First-principles data

polar orthorhombic HfO<sub>2</sub> (Pca2<sub>1</sub>, orthorhombic), O vacancy complexed with an O vacancy, charge -1, spin 1/2, on the O site with 4 Hf at a mean 2.18 Å and the O site with 4 Hf at a mean 2.18 Å, about C1 symmetry, nucleus: O with 3 Hf at 2.02 to 2.16 Å, 3.59 Å from the atom with the most spin
functional: HSE06
remark: this charge is never the stable one; the electron may be partly the host's own
site-projected net spin of p character (PAW sphere): 0.013 electrons

180° domain wall on (010) in polar orthorhombic (Pca21) ZrO<sub>2</sub>, with the tetragonal pattern reversed and the polar layers shifted by half a cell, strained across the polar axis by -1.5% along a and 0% along b
functional: LDA on r2SCAN+rVV10 geometries
remark: not checked against measurements
domain-wall energy: 193.3 mJ/m²
domain-wall migration barrier for a one-step shift of the whole wall, with O staying in its cation tetrahedron: 239.0 mJ/m²